Simulation summary

r2SCAN+rVV10 gives AgSbTe (space group P3m1) a calculated bandgap of 0.0 eV.
r²SCAN predicts that tetragonal Co4Mg3Ge3 (space group P4/nmm) (remark: the magnetic order is undecided) has a maximum local moment m_max of 2.13 μ_B, a saturation magnetisation μ_0M_s of 0.20 T, an absolute DOS spin polarization at EF of 15 % and an energy advantage of parallel spin alignment over the best alternative arrangement of 1 meV per magnetic atom.
GGA-PBEsol predicts that hexagonal Ta2ZrN2 (10-10) (space group P6_3/mmc) has a surface formation energy of 2.4 J m⁻².
r2SCAN+U predicts that orthorhombic WO4B (space group Cmm2) has a maximum local moment m_max of 0.37 μ_B, a saturation magnetisation μ_0M_s of 0.00 T and an energy advantage of parallel spin alignment over the best alternative arrangement of -25 meV per magnetic atom.
r2SCAN+rVV10 predicts that BiGaO3 (space group Pm) has a net spin moment of 0.0 μ_B/atom.
r2SCAN+rVV10 predicts that Os2HfSn (space group Fm-3m) has a net spin moment of 0.0 μ_B/atom.
r2SCAN+rVV10 gives MnRuSb2 (space group P-3m1) a formation energy of -0.2 eV atom⁻¹.
r²SCAN predicts that RuSi3 (space group P21) has a net spin moment of 0.0 μ_B/atom.
the relaxation of a second structure type (r2SCAN) gives cubic Cs2O (space group Fm-3m) a ΔEg^DFT (initial phase → rutile phase) of -1.71 eV and a volume difference of the rutile phase relative to the original structure of 14.0 %.
r2SCAN+rVV10 predicts that NiZnAsBr (space group I4/mmm) has a net spin moment of 0.0 μ_B/atom.
r2SCAN+U gives trigonal Rh2Ga3FeCu4O11 (space group P3m1) a formation energy of -1.4 eV atom⁻¹.
r²SCAN gives orthorhombic Ni3Fe13 (space group Amm2) an atomic volume of 12 Å³ per atom.
r2SCAN+rVV10 predicts that hexagonal MoP2 (space group P6_3/mmc) has an atomic volume of 16 Å³ per atom.
r²SCAN gives RuCu3Si3 (space group P-1) a formation energy of -0.2 eV atom⁻¹.
r2SCAN+rVV10 predicts that monoclinic Cu3WAs4 (space group Cm) has a net spin moment of 0.0 μ_B/atom.
r²SCAN predicts that YGaO3 (space group I41/a) (no spin) has an atomic volume of 12 Å³ per atom.